Computed values

aniline adsorbed on fluorinated α-Al2O3(0001), with 15.3 bridging F per nm², coverage 0.73 per nm², intact; r2SCAN+rVV10; minimum nonbonded N(ads)···Al(surf) distance: 3.39 angstrom